| compound | space group | system | observed | method | remark | result |
|---|---|---|---|---|---|---|
| PtAgBi6 | R-3 | neutral antisite Bi on the Ag sublattice (Bi_Ag), 32-atom supercell | - | HSE | - | D(E) averaged from about 0.4 eV below to about 0.4 eV above EF 0.453 states/eV per atom |
| Pt2Ni3Cu5 | P-6m2 | - | - | optB86b-vdW | - | D(E) averaged from about 0.4 eV below to about 0.4 eV above EF 0.980 states/eV per atom |
| Rh6NiAl5 | Cmmm | - | - | HISS | - | D(E) averaged from about 0.4 eV below to about 0.4 eV above EF 0.190 states/eV per atom; spin polarization near the Fermi level -13.70 %; max. atomic spin moment ms 0.994 Bohr magnetons |
| PdNF | P-1 | neutral Pd monovacancy (V_Pd), 36-atom supercell | - | WC | - | D(E) averaged from about 0.4 eV below to about 0.4 eV above EF 0.270 states/eV per atom |
| Sc2CoAl8 | P4/mmm | - | - | r²SCAN | - | D(E) averaged from about 0.4 eV below to about 0.4 eV above EF 0.305 states/eV per atom |
| LaMn3Ge2 | P63/mmc | Cu at the Mn position (Cu_Mn) (7-fold site), Cu doping level: 16.7% | - | HSE | - | D(E) averaged from about 0.4 eV below to about 0.4 eV above EF 0.351 states/eV per atom; spin polarization near the Fermi level -13.40 %; net magnetic moment of the simulation cell (spin only) 21.89 Bohr magnetons; max. atomic spin moment ms 4.515 Bohr magnetons |
| Cu3AsS4 | P-43m | - | - | optPBE-vdW | - | D(E) averaged from about 0.4 eV below to about 0.4 eV above EF 0.487 states/eV per atom |
| HfNbCoSi2 | C2/m | - | - | r²SCAN | - | D(E) averaged from about 0.4 eV below to about 0.4 eV above EF 0.544 states/eV per atom |
| MgCe | Pm-3m | - | ordered moment 1.85 μB (CsCl type, for Ce, 4.2 K) | GGA-PBEsol | - | D(E) averaged from about 0.4 eV below to about 0.4 eV above EF 5.487 states/eV per atom; spin polarization near the Fermi level 42.44 %; max. atomic spin moment ms 0.539 Bohr magnetons |
| Co3Ni3Si4 | Pmm2 | neutral Si monovacancy (V_Si) (site 2 of 4), 30-atom supercell | - | GAM | - | D(E) averaged from about 0.4 eV below to about 0.4 eV above EF 0.812 states/eV per atom; spin polarization near the Fermi level -39.05 %; net magnetic moment of the simulation cell (spin only) 9.483 Bohr magnetons; max. atomic spin moment ms 1.304 Bohr magnetons |
| LaNiCu11 | P-1 | neutral Cu monovacancy (V_Cu) (next to 8 Cu and 2 Ni), 26-atom supercell | - | DFT-LDA | - | D(E) averaged from about 0.4 eV below to about 0.4 eV above EF 0.396 states/eV per atom |
| VFe2S4 | Pm | - | - | GGA-PBEsol | - | D(E) averaged from about 0.4 eV below to about 0.4 eV above EF 0.594 states/eV per atom |
| TaMn4Rh | F-43m | vanadium at the Mn position, 1 out of 16 | - | HSE | doubtful: the average over energy may be far from the value at the Fermi level itself, and can even change the other way | D(E) averaged from about 0.4 eV below to about 0.4 eV above EF 0.584 states/eV per atom |
| Chevrel phase CaMo6S8 | - | - | - | vdW-DF-cx | - | D(E) averaged from about 0.4 eV below to about 0.4 eV above EF 0.529 states/eV per atom |
| Ta3W3C2N4 | P3m1 | Cl at the N position (Cl_N) (site 3 of 4), 1 out of 16 | - | GGA-PBEsol | - | D(E) averaged from about 0.4 eV below to about 0.4 eV above EF 0.236 states/eV per atom |
| ScZrPd4Ga2 | P-6m2 | Pt at the Pd position (Pt_Pd) (next to 3 Ga, 4 Pd, 3 Sc and 1 Zr), 1 out of 16 | - | GGA-PBEsol | - | D(E) averaged from about 0.4 eV below to about 0.4 eV above EF 0.553 states/eV per atom |
| Nb2MoCN2 | P3m1 | neutral Mo monovacancy (V_Mo), 24-atom supercell | - | r²SCAN | - | D(E) averaged from about 0.4 eV below to about 0.4 eV above EF 0.365 states/eV per atom |
| Ba2YPdO6 | Fm-3m | neutral Pd vacancy, 40-atom cell | - | vdW-DF-cx | - | D(E) averaged from about 0.4 eV below to about 0.4 eV above EF 0.965 states/eV per atom |
| Sc3RhGa2 | P4/mmm | neutral antisite Sc on the Rh sublattice (Sc_Rh), 24-atom supercell | - | HSE | - | D(E) averaged from about 0.4 eV below to about 0.4 eV above EF 0.433 states/eV per atom |
| BaSrGa2Al2 | P4mm | neutral Ga monovacancy (V_Ga) (site 1 of 2), 24-atom supercell | - | GGA-PBEsol | - | D(E) averaged from about 0.4 eV below to about 0.4 eV above EF 0.488 states/eV per atom |
| Mo2Ru2CN | Pm | neutral Mo monovacancy (V_Mo) (next to 2 C and 1 N), 36-atom supercell | - | r²SCAN | - | D(E) averaged from about 0.4 eV below to about 0.4 eV above EF 0.622 states/eV per atom |
| Sr2CaPt6PdB2 | C2/m | Al at the Pt position (Al_Pt), 1 out of 18 | - | r²SCAN | - | D(E) averaged from about 0.4 eV below to about 0.4 eV above EF 0.294 states/eV per atom |
| rutile-type RuO2 | - | - | - | LAK | - | D(E) averaged from about 0.4 eV below to about 0.4 eV above EF 0.558 states/eV per atom |
| ScRh2NiB | P4/mmm | neutral B monovacancy (V_B), 30-atom supercell | - | r2SCAN+rVV10 | - | D(E) averaged from about 0.4 eV below to about 0.4 eV above EF 0.597 states/eV per atom |